r2SCAN+rVV10 gives a single Ni adatom on W(100) (remark: the slab's magnetism may be an artefact) a closest W separation at the diffusion saddle point (lowest-barrier hop) of 2.38 Å, an adatom height at the transition state of the easiest hop, relative to the clean surface's outermost atom of 1.78 Å, a QTAIM (Bader) charge at the saddle point of the lowest-barrier hop of -0.39 e and a size of the adatom's Hirshfeld spin moment at the activated state of the easiest hop of 0.03 μ_B.